Simulation summary

The (10-10) surface of HfZr2N3 [P-3m1] (11.2 Å film) was studied in DFT (PBE), where its vacuum work function equals 3.8 eV.

MgZnO2 (010) [C2/m, monoclinic] (t_film = 4.5 Å) was studied in r2SCAN meta-GGA, where its EA equals 3.9 eV.

Within DFT (PBE), a Bi atom occupying a La lattice site in orthorhombic perovskite LaScO3 (1 of 8 replaced) (remark: doubtful: it includes the strain energy of another functional's geometry) is found to have a ΔE_sub of 6.2 eV.

Within DFT-LDA, MoReS4 [Pmma] (remark: doubtful: it includes the strain energy of another functional's geometry) is found to have an E_f of -0.8 eV atom⁻¹.

O3-type NaFeO2 (11-20) (t_film = 9.2 Å) was studied in r2SCAN meta-GGA (remark: not the ground state), where its EA equals 3.0 eV.

Within r2SCAN meta-GGA, CdAs (010) [Pbca, orthorhombic] (t_film = 7.8 Å) (remark: doubtful: it includes the strain energy of another functional's geometry) is found to have a surface energy γ of 0.6 J m⁻².

AuLiTe4 [P2/c, monoclinic] was studied in DFT (PBEsol), where its minimum distance between any two atoms equals 2.663 Å.

Within DFT (PBEsol), the neutral Sc vacancy (site 3 of 3) in YSc3O6 [R3, rhombohedral] (40-atom host supercell, chemical potentials taken from the elemental phases) (remark: doubtful: it includes the strain energy of another functional's geometry) is found to have a formation enthalpy of 13.2 eV.